First-principles data

Within EAM (force field), Au (gold) (+3% biaxial (110) strain at constant perpendicular cell length) is found to have a strain energy of 30.92 meV atom⁻¹ and an average in-plane normal stress (+ tensile, − compressive) of 8.971 GPa.
cubic IrPd3 [Pm-3m] was studied in PW91 (remark: doubtful: it includes the strain energy of another functional's geometry), where its ΔE_mix vs. Fm-3m Pd and Fm-3m Ir equals 133.7 meV atom⁻¹.
trigonal GaAlN2 [P3m1] (-1.2% (0001) biaxial strain) was studied in PBEsol, where its electron effective mass equals 0.24 m0.
rock salt barium selenide [Fm-3m] (-2% (001) biaxial strain) was studied in PBEsol, where its Voigt–Reuss–Hill shear modulus equals 24.02 GPa, its VRH-averaged elastic modulus E equals 61.56 GPa, its strain energy equals 10.37 meV atom⁻¹, its average in-plane normal stress (+ tensile, − compressive) equals -2.384 GPa and its ν_VRH equals 0.281.
Within PBEsol, LiF (lithium fluoride) (+1% (111) biaxial strain) is found to have an orientation-averaged phonon thermal conductivity at 300 K of 12.11 W m-1 K-1, a basal-plane (⊥ c) lattice thermal conductivity at T = 300 K of 12.01 W m-1 K-1, a κ_L,c(300 K) of 12.29 W m-1 K-1 and a Tr(κ_L)/3 at 300 K with zero isotopic mass variance of 12.17 W m-1 K-1. In experiments on unstrained LiF (Fm-3m), the thermal conductivity is 0.1 W/(cm K) (273 K, lattice part, isotopically pure 7Li) and the thermal conductivity is 0.113 W/(cm K) (single crystal, at 273 or 293 K).
AlAs (aluminum arsenide) (ε_[001] = +0.5%, uniaxial) was studied in PBEsol, where its incompressibility equals 72 GPa. Experiment gives unstrained AlAs (zincblende, F-43m) a bulk modulus of 74 GPa.
ZrCd2Al [Fm-3m] was studied in SevenNet-l3i5 (machine-learned potential) (remark: without LO-TO splitting), where its ω_max(Γ) equals 168 cm-1.
Within PBEsol, rhombohedral ZnGeN2 (zinc germanium nitride) [R-3m] (remark: doubtful) is found to have a static dielectric constant ε_0 of 58.